Simulation summary

With r2SCAN+rVV10, we obtain for lone Ag atom on a substrate-free pristine 1H-MoS2 single layer (remark: not checked against measurements) a barrier to pass through the sheet from where it lands of 6.35 eV.
Calculations on isolated Cd atom on a suspended pristine 1T-PtSe2 monolayer with RPBE on r2SCAN+rVV10 geometries (remark: not checked against measurements) yield a barrier to pass through the sheet from where it lands of 1.90 eV.
With r2SCAN+rVV10, we obtain for lone zinc atom on a free-standing one-layer 1H-WS2 membrane with a top-side S vacancy dimer (remark: not checked against measurements; assumes that the spin changes freely) a barrier to pass through the sheet from where it lands (from above) of 3.78 eV and a barrier to pass through the sheet from where it lands (from below) of 3.27 eV.
With r2SCAN+rVV10, we obtain for one Zn atom on free-standing monolayer 1H-MoS2 with three empty S columns about one ring (remark: not checked against measurements; leaving the opening costs more) a barrier to pass through the sheet from where it lands of 1.67 eV.
With RPBE on r2SCAN+rVV10 geometries, we obtain for W adatom on porous free-standing graphene lacking one six-atom ring, with 6 in-plane O atoms taking the place of the rim atoms (remark: not checked against measurements; assumes that the spin changes freely) a barrier to pass through the sheet from where it lands of 1.32 eV.
With r2SCAN+rVV10, we obtain for one Fe atom on a free-standing octahedral (1T) HfSe2 monolayer missing one Se atom from the upper face and a nearest Se atom from the lower face (remark: not checked against measurements; the empty opening is metastable; assumes that the spin changes freely) a barrier to pass through the sheet from where it lands of 1.18 eV.
Calculations on Mo adatom on porous free-standing graphene lacking one six-atom ring, with 6 in-plane N atoms taking the place of the rim atoms with r2SCAN+rVV10 (remark: not checked against measurements; the atom falls into the opening, which then holds it; leaving the opening costs more) yield a barrier to pass through the sheet from where it lands of 0.00 eV.
Calculations on single Ta atom on unsupported 1H-phase WS2 monolayer with a pore left by removing one W and its full shell of six S with RPBE on r2SCAN+rVV10 geometries (remark: not checked against measurements; the empty opening is metastable; leaving the opening costs more) yield a barrier to pass through the sheet from where it lands of 0.43 eV.
Calculations on one Pt atom on free-standing pristine graphene with HSE06+rVV10 on r2SCAN+rVV10 geometries (remark: not checked against measurements) yield a barrier to pass through the sheet from where it lands of 9.92 eV.
Calculations on isolated Pd atom on a suspended pristine 1T-HfSe2 monolayer with HSE06+rVV10 on r2SCAN+rVV10 geometries (remark: not checked against measurements; may not be converged) yield a barrier to pass through the sheet from where it lands of 2.17 eV.
Calculations on W/1T-PtS2 monolayer with one upper-face S monovacancy (one W atom, no substrate) with HSE06+rVV10 on r2SCAN+rVV10 geometries (remark: not checked against measurements; a trap on the path costs more to leave; from below, a trap on the path costs more to leave; assumes that the spin changes freely) yield a barrier to pass through the sheet from where it lands (from above) of 2.72 eV and a barrier to pass through the sheet from where it lands (from below) of 0.34 eV.
With HSE06+rVV10 on r2SCAN+rVV10 geometries, we obtain for Sb (single atom) / free-standing pristine 1L GaS (remark: not checked against measurements; assumes that the spin changes freely) a barrier to pass through the sheet from where it lands of 2.52 eV.
Calculations on single Mn atom on Se-deficient freestanding monolayer 1H-WSe2, one Se atom removed from the top surface with rev-vdW-DF2 on r2SCAN+rVV10 geometries (remark: not checked against measurements; assumes that the spin changes freely) yield a barrier to pass through the sheet from where it lands (from above) of 2.79 eV and a barrier to pass through the sheet from where it lands (from below) of 0.19 eV.
With rev-vdW-DF2 on r2SCAN+rVV10 geometries, we obtain for single Co atom on freestanding 1H-WSe2 monolayer with an Se divacancy formed by removing the top and bottom Se atoms of one column (remark: not checked against measurements) a barrier to pass through the sheet from where it lands of 1.29 eV.
Calculations on isolated Nb atom on a suspended pristine 1T-SnS2 monolayer with RPBE on r2SCAN+rVV10 geometries (remark: not checked against measurements; may not be converged; a trap on the path costs more to leave; assumes that the spin changes freely) yield a barrier to pass through the sheet from where it lands of 1.46 eV.
With r2SCAN+rVV10, we obtain for one Ga atom on a free-standing 1H-WS2 sheet with an isolated W vacancy (remark: not checked against measurements; the atom falls into the opening, which then holds it; leaving the opening costs more) a barrier to pass through the sheet from where it lands of 0.00 eV.
Calculations on lone Li atom on a substrate-free pristine 1H-WS2 single layer with rev-vdW-DF2 on r2SCAN+rVV10 geometries (remark: not checked against measurements) yield a barrier to pass through the sheet from where it lands of 4.75 eV.
Calculations on one Al atom on free-standing monolayer 1T-SnS2 with one S vacancy in the upper face with r2SCAN+rVV10 (remark: not checked against measurements; may not be converged; a trap on the path costs more to leave; from below, a trap on the path costs more to leave; the highest hop lies on one face, not in the crossing) yield a barrier to pass through the sheet from where it lands (from above) of 0.92 eV and a barrier to pass through the sheet from where it lands (from below) of 2.58 eV.
With HSE06+rVV10 on r2SCAN+rVV10 geometries, we obtain for isolated K atom on a suspended pristine 1T-TiS2 monolayer (remark: not checked against measurements) a barrier to pass through the sheet from where it lands of 6.19 eV.
Calculations on isolated Al atom on a suspended pristine 1T-HfS2 monolayer with r2SCAN+rVV10 (remark: not checked against measurements; may not be converged) yield a barrier to pass through the sheet from where it lands of 3.45 eV.
With rev-vdW-DF2 on r2SCAN+rVV10 geometries, we obtain for single W atom on freestanding 1H-MoSe2 monolayer with two adjacent Se column vacancies (four Se atoms missing) (remark: not checked against measurements; a trap on the path costs more to leave; leaving the opening costs more) a barrier to pass through the sheet from where it lands of 0.84 eV.
Calculations on an isolated Cs atom on suspended single-layer h-BN containing a hexavacancy whose 6 edge atoms are each passivated by one H with RPBE on r2SCAN+rVV10 geometries (remark: not checked against measurements) yield a barrier to pass through the sheet from where it lands of 2.60 eV.
With RPBE on r2SCAN+rVV10 geometries, we obtain for an Re adatom on suspended graphene containing a divacancy (DV) (remark: not checked against measurements; leaving the opening costs more) a barrier to pass through the sheet from where it lands of 1.74 eV.
Calculations on isolated Zn atom on a suspended pristine 1T-ZrS2 monolayer with HSE06+rVV10 on r2SCAN+rVV10 geometries (remark: not checked against measurements) yield a barrier to pass through the sheet from where it lands of 2.71 eV.